oxygen vacancy (V_O) in low-density amorphous InGaZnO<sub>4</sub> (ρ = 4.75 g/cm³), mean across samples / HSE06 (relaxed in HSE06) (remark: a learned potential made the glass; not checked against measurements; the RPA puts such levels lower in energy) / transition level below conduction band (+2/0, between each charge's most stable site): 0.23 eV